Al(C2H5)3* + TiCl4* → Al(C2H5)3Cl* + TiCl3* on Al3Ti(110) (Al termination); harmonic transition-state theory on RPBE//rev-vdW-DF2 (remark: only an estimate, as no saddle converged; a reactant or product has no intact minimum); log10 of the reverse rate coefficient in s⁻¹ per surface site at 300 °C, for unit coverages of the reacting species 0.6
gas-phase reaction GeMe3(iBu) → GeHMe3 + Me2C=CH2; PBE0-D3(BJ) (remark: not checked against measurements); HTS − H_reactants at 298 K, single step 345.3 kJ/mol; entropy of activation at 298 K and 1 bar (one step) -9 J/(mol K)
amorphous InGaZnO4 (cooled at 3 K/ps), O atom (neighbours Zn at 1.94 Å (which has 4 O), Zn at 2.05 Å (4 O), In at 2.19 Å (6 O), Zn at 2.22 Å (5 O); 2.35 Å from the defect) at interstitial H (charge 0; as H on metal; nearest metals Zn at 1.8 Å, Zn at 2.1 Å, In at 2.6 Å, Zn at 2.8 Å and In at 3.1 Å); LAK on r2SCAN geometries (remark: a learned potential made the glass; the structure isn't a minimum in HSE06; this form is never the stable one in HSE06); atomic s spin population ρs in the PAW sphere 0.003 electrons; on-site p spin magnetisation within the PAW radius 0.102 electrons
CH3CH(C)NCHCNCCH2* + O* -> CH3CH(C)NCHCNCCH* + OH* on Ni (111); harmonic transition-state theory on RPBE//rev-vdW-DF2; 200 °C forward rate constant per site at unit coverages, log10(k/s⁻¹) 4.2; 300 °C forward rate constant per site at unit coverages, log10(k/s⁻¹) 5.9; 400 °C forward rate constant per site at unit coverages, log10(k/s⁻¹) 7.0; log10 of the reverse rate coefficient in s⁻¹ per surface site at 300 °C, for unit coverages of the reacting species 5.4
amorphous Si3N4 surface with 4.3 NH2 nm⁻² and 4.3 NH nm⁻², (benzene)(1,3-cyclohexadiene)ruthenium adsorbed, 1.16 nm² cell; r2SCAN+rVV10 (remark: one patch of a glass that a learned potential made; the slab has a lower form); shortest distance from the molecule's Ru to the surface's H 2.95 Å; net Bader charge of the adsorbed molecule -0.02 e
ordered Hf0.5Zr0.5O2 (Pc, monoclinic), silicon dopant on a hafnium site (SiHf), polar orthorhombic phase, Hf and Zr in alternate (001) planes, charge -1, spin 1/2, about C1 symmetry, nucleus: Hf with 7 O at 2.11 to 2.26 Å, 3.28 Å from the atom with the most spin; DD-PBE0 on HSE06 geometries (remark: the isotropic part lacks core polarization); ¹⁷⁷Hf isotropic hyperfine parameter a_iso 10.8 MHz; b(¹⁷⁷Hf) in A∥ = a + 2b 0.85 MHz
otherwise H-covered 4H-SiC(000-1), reaction C3H8(g) → CH(CH3)2* + H* (dissociative adsorption) at two neighbouring top atoms (bare C and bare C), 0.98 nm² cell; r2SCAN+rVV10; bond distance of the new C-C bond in the product state 1.60 Å; H-C bond length of the newly formed bond in the product 1.10 Å
regular O atom near the interface of amorphous Al2O3 on ZnO(11-20), 1.7 Å into the amorphous Al2O3 from interface 1, total charge +1, reaction: O-H → H on another O, sought towards the channel's middle; r²SCAN (remark: one path at one site in one model; not checked against measurements); ETS − EIS 0.20 eV; activation energy for the reverse reaction, Ea,r 0.09 eV; total-energy change from initial to final state 0.10 eV
amorphous oxide with a metal composition of In:Ga:Zn = 3:1:2, O atom (bonded to 3 In; 2.01 Å from the defect) at interstitial H (charge -1; as a hydroxyl; nearest metals In at 2.6 Å, In at 2.7 Å, In at 3.0 Å, In at 3.0 Å and In at 3.1 Å); LAK on r2SCAN geometries (remark: such values missed their lab check; a learned potential made the glass; the structure isn't a minimum in HSE06; it may ionize in a larger cell; metals trap two of the electrons, and in HSE06 such forms are almost never as stable as charge +1; includes a lasting rearrangement of the glass); nuclear quadrupole coupling constant C_Q of ¹⁷O 2.55 MHz
interstitial B at the Σ3 (112)[1-10] symmetric tilt grain boundary in CsCl-type NiAl, 1.24 solute atoms per nm²; PBEsol + Landauer transport (remark: the same calculation in r2SCAN missed its lab check on pure metals' clean boundaries; may not be converged); excess specific resistance relative to the clean boundary 0.099 fΩ m²; RA product 0.379 fΩ m²; mean electron reflectance 28.5 %; Landauer G/A 0.7514 ×10¹⁵ S/m²
gaseous Fe(allyl)⁻, quintet, anion of: (allyl)iron; ωB97X-D3(BJ); min. Fe-C distance (centre to ligand) 2.037 Å; maximum Fe–C distance (central atom to ligand) 2.208 Å
adsorbate-free Ru(0001), band of the skeletal bend at C bonded to two C and N (mixed with the skeletal bend at CH bonded to two C and Ru; the 3rd highest in wavenumber of 3 such; one mode per cell) at the reacting site after the step aniline → NHPh* + H* (aniline dissociates at a bond to H), 1.0 nm² cell; rev-vdW-DF2 (remark: such values missed their lab check in r2SCAN+rVV10; the product may have lower forms); wave number (harmonic) 394 cm-1
a-InZnO (In:Zn = 5:1), O atom (neighbours In at 2.05 Å (which has 5 O), In at 2.20 Å (5 O), In at 2.23 Å (6 O); 2.36 Å from the defect) at an O vacancy (charge +1; the missing O was bonded to 3 In; nearest metals In at 1.9 Å, In at 2.0 Å, In at 2.1 Å, In at 3.5 Å and In at 3.8 Å); LAK on r2SCAN geometries (remark: a learned potential made the glass; it may ionize in a larger cell; this form is never the stable one in HSE06); atomic s spin population ρs in the PAW sphere 0.006 electrons; on-site p spin magnetisation within the PAW radius 0.038 electrons
Pca2₁ Hf0.5Zr0.5O2:N (9.38% anion-site substitution, 4.69% of O sites vacant for charge compensation), stress-free, one quasi-random Hf16Zr16O55N6 cell, single domain, axis 1 the long one and 3 along the polarization as counted from fluorite; r2SCAN+rVV10 (remark: a more distorted form of the stress-free polar phase is lower); clamped-ion piezoelectric coefficient e33 0.49 C/m2; internal-relaxation part of the piezoelectric stress coefficient e33 -1.29 C/m2; C33 at fixed internal atomic coordinates 441 GPa
Ag (Fm-3m, cubic), substitutional rhenium dopant (ReAg); r²SCAN (remark: it's magnetic in only some functionals); relaxation volume in a 216-site supercell -1.6 Å³; shortest defect–Ag distance 2.88 Å; Bader charge of the Re defect atom 0.19 e; m_loc(Re defect), sign relative to the total moment of the cell 2.15 Bohr magnetons
C (Fd-3m), interstitial F, in the lowest form on its migration path; PBEsol (remark: the same calculation in r2SCAN missed its lab check); ΔV_rel (q = +1, EF = EV) 10.3 Å³; relaxation volume of the defect with charge +1, electron chemical potential at the CBM 11.1 Å³
polar Pca2₁ phase of ZrO2 with 25 cat.% Ce, stress-free, one quasi-random Zr24Ce8O64 cell, single domain, axis 1 the long one and 3 along the polarization as counted from fluorite; HSE06 (remark: not checked against measurements; the polar phase is strongly distorted; functionals disagree widely); e33 -0.56 C/m2
baddeleyite-type HfO2, manganese dopant on a hafnium site (MnHf), net spin 4 μB at charge +1 and 3 μB at charge 0; r²SCAN (remark: the spin is unsure; one charge would lose its carrier to a band; from an extrapolated curve; such values missed their lab check); Franck–Condon shift dFC in charge state +1, from the geometry of charge state 0 0.73 eV; dimensionless Huang–Rhys coupling constant S for the defect relaxing in charge state +1 from its charge 0 geometry 22
amorphous oxide with a metal composition of In:Ga:Zn = 4:2:3, O atom (bonded to 1 In, 1 Ga and 1 Zn at 1.79 to 2.03 Å), defect-free, quenched sample 6; LAK on r2SCAN geometries (remark: such values missed their lab check; a learned potential made the glass); nuclear quadrupole coupling constant C_Q of ¹⁷O 5.34 MHz
Si-site N complexed with H in the vicinity of the Si(001)–SiO2 interface, 2.8 Å into the Si from interface 1; r²SCAN (remark: one site in one model; includes a wider rearrangement of the stack; not checked against measurements); Eb (positive if bound) vs. H_i at a depth of 7.1 Å in Si, at EF = Ev(Si) 1.85 eV; energy required to move the bound H to an interstitial site 7.1 Å into the Si when the Fermi level lies at mid-gap of Si 2.17 eV; energy released on capture of an interstitial H atom from 7.1 Å inside the Si (EC − EF = 0 in Si) 1.81 eV
t-phase ZrO2 (P42/nmc) with 6.25% Nd (cation-site basis) and 1.56% compensating O vacancies (O-site basis), stress-free, one quasi-random Zr30Nd2O63 cell; LDA (remark: not checked against measurements); pseudocubic lattice parameter, shortest axis 5.058 Å; intermediate pseudocubic lattice parameter 5.083 Å; longest pseudocubic lattice parameter 5.098 Å
clean tungsten (110) surface, tris(cyclopentadienyl)lanthanum adsorbed, 1.13 nm² cell, gas at 10 Pa; transition-state theory on r2SCAN+rVV10 (remark: crowded by its periodic images; the adsorbed molecule has a nearly broken bond); log10 of the equilibrium fractional coverage of the molecular (non-dissociated) precursor state at 250 °C, ignoring its reactions 0.0
adsorbed OSiO on Si-terminated NiSi2(111); r2SCAN+rVV10//rev-vdW-DF2 (remark: the same calculation in rev-vdW-DF2 missed its lab check); formation energy (gas-phase references: H2O, SiH4, H2) -2.90 eV
hydroxylated β-Ga2O3(010), with 5.8 terminal OH and 5.8 bridging OH per nm², reaction O-H* + Si2Cl6 → O-Si(SiCl3)Cl2* + HCl (first ligand exchange; SiCl3 = trichlorosilyl), 1.37 nm² cell; transition-state theory on RPBE//r2SCAN+rVV10 (remark: r2SCAN+rVV10 missed its lab check on barriers; a lower path may exist); log10 of the gas-surface reaction rate in s⁻¹ per free site at a reactant gas pressure of 1 Torr and 200 °C -13.4; log10 of the gas-surface reaction rate in s⁻¹ per free site at a reactant gas pressure of 1 Torr and 300 °C -11.2; log10 of the gas-surface reaction rate in s⁻¹ per free site at a reactant gas pressure of 1 Torr and 400 °C -9.6